In the lab, PbCrO4 (P21/c) shows a formation enthalpy of -225.2 kcal/mol (single crystal, 298 K). PbCrO4 (I41/a) was studied in HSE, where its formation energy equals -1.42 eV per atom.
Within GGA-PBEsol, trigonal uranium copper phosphide UCu₂P₂(112̄0) (P3̄m1, #164) (5.8 Å film) is found to have a work function of 3.76 eV.
Measurements on ZrS2 (P-3m1) find a formation enthalpy of -135.3 kcal/mol (298 K). Within rVV10, rhombohedral zirconium disulphide (ZrS₂) (R3̄m, #166) is found to have a formation energy of -1.70 eV per atom.
triclinic scandium copper oxide Sc₃CuO₆ (P1̄, #2) was studied in HSE, where its formation energy equals -2.90 eV per atom.
The neutral O vacancy (V_O) (2-fold site) in orthorhombic barium lead hafnium oxide BaPbHf₂O₆ (Amm2, #38) (30-atom cell) was studied in HSE, where its calculated widest gap near the Fermi level equals 2.031 eV and its calculated gap between filled and empty levels equals 1.543 eV.
Cu substituting for Fe (Cu_Fe) in tetragonal W-Fe-Co compound WFeCo₂ (P4/mmm, #123) (1 in 8) was studied in GGA-PBEsol, where its substitution energy equals 0.73 eV.
Within PBEsol+DMFT, tetragonal manganese gallium germanide Mn₂GaGe (I4mm, #107) is found to have a largest lasting moment of a d shell in the paramagnet of 3.163 μB and a largest instantaneous moment of a d shell of 3.426 μB.
Within HSE, the (100) surface of RbLi2F3 (Immm) (9.6 Å film) is found to have a calculated smallest direct gap of 7.572 eV.
Within HISS, rhombohedral indium tin bromide InSnBr₃(112̄0) (R3c, #161) (11.9 Å film) (remark: doubtful: it includes the strain energy of another functional's geometry) is found to have a surface energy of 0.07 J/m².
Within TASK, Be substituting for Sn (Be_Sn) in A15 SnTa₃ (25% Be) (remark: doubtful: the average over energy may be far from the value at the Fermi level itself, and can even change the other way) is found to have a density of states within about 0.4 eV of the Fermi level of 0.881 states/eV per atom.
Within r²SCAN, Rh substituting for Cd (Rh_Cd) in chalcopyrite cadmium germanium diphosphide (1 in 8) is found to have a lattice constant a of 5.734 Å, a lattice constant c of 10.71 Å, a mean distance from the doped site to its 4 nearest neighbours of 2.298 Å and a change in volume per atom of -2.056 %.
Within GGA-PBEsol, tetragonal barium scandium silicide BaScSi(100) (P4/nmm, #129) (9.5 Å film) is found to have a work function of 2.91 eV.
Within HSE, monoclinic Au₄KRbCs₆P₄ (Cm, #8) is found to have a hole mass (harmonic mean over directions) of 1.075 m_e and an energy of mixing from Cs3KAu2P2 and Cs3RbAu2P2 in the Pm structure of -0.188 meV/atom.
Within MS-B86bl, orthorhombic Ca-Ag-Ga compound CaAg₂Ga(100) (Pnma, #62) (11.6 Å film) (remark: doubtful: it includes the strain energy of another functional's geometry) is found to have a surface energy of 0.86 J/m².
Within GGA-PBEsol, monoclinic Mg-Zn-Al compound Mg₇Zn₂Al₂ (C2/m, #12) is found to have a volume of 19.6 Å³ per atom.
A neutral As-on-Ga antisite (As_Ga) (site 5 of 5) in orthorhombic Ga₈PAs₇ (Pmm2, #25) (32-atom cell, from the pure elements) was studied in r2SCAN+D4 (remark: doubtful: it includes the strain energy of another functional's geometry), where its formation energy equals 2.52 eV.
trigonal Mg-Rh-Ag compound Mg₃RhAg₂(101̄0) (P3̄m1, #164) (7.8 Å film) was studied in r2SCAN+D3(BJ)-ATM, where its work function equals 3.83 eV.
Sb substituting for Si (Sb_Si) in orthorhombic cobalt nickel silicide CoNi₃Si₈ (Fmmm, #69) (1 in 16) was studied in r²SCAN, where its lattice constant a equals 7.665 Å, its lattice constant b equals 7.660 Å, its lattice constant c equals 10.88 Å, its mean distance from the doped site to its 4 nearest neighbours equals 2.438 Å and its change in volume per atom equals 4.458 %.
A neutral Zr vacancy in ZrPd2Si2 (I4/mmm) (25-atom cell) was studied in r²SCAN, where its mean outward shift of the defect site's first shell of neighbours equals 0.002 Å and its largest shift of a host atom equals 0.051 Å.
When Mg2GeO4 (spinel, Fd-3m) is measured, the optical gap is 5.1 eV (film, spectroscopic ellipsometry). Bi substituting for Ge (Bi_Ge) in orthorhombic magnesium orthogermanate (Mg₂GeO₄) (Imma, #74) (12.5% Bi) was studied in r²SCAN, where its calculated widest gap near the Fermi level equals 1.674 eV and its calculated gap between filled and empty levels equals 0.312 eV.
Within AM05, monoclinic gold indium antimonide Au₄InSb (P2/c, #13) is found to have a density of states within about 0.4 eV of the Fermi level of 0.367 states/eV per atom.
trigonal indium manganese vanadium fluoride InMnVF₆(112̄0) (P312, #149) (11.0 Å film) was studied in HSE, where its electron affinity equals 3.34 eV.
Within r²SCAN, monoclinic Ca-Cu-Al compound Ca₂Cu₇Al₃ (P2/m, #10) is found to have a density of states within about 0.4 eV of the Fermi level of 0.414 states/eV per atom.
monoclinic manganese aluminum boride MnAlB(010) (C2/m, #12) (4.4 Å film) was studied in GGA-PBEsol, where its work function equals 4.38 eV.